An O atom (bonded to 1 In and 2 Ga; 3.08 Å from the defect) at an O vacancy (charge 0; the missing O was bonded to 1 In, 1 Ga and 1 Zn; nearest metals In at 1.7 Å, Ga at 1.7 Å, Zn at 2.4 Å, Ga at 3.0 Å and Zn at 3.7 Å) in reduced-density amorphous InGaZnO4 (ρ = 4.75 g cm⁻³) was studied in HSE06 on r2SCAN geometries (remark: such values missed their lab check; a learned potential made the glass), where its ¹⁷O QCC (C_Q) equals 4.88 MHz.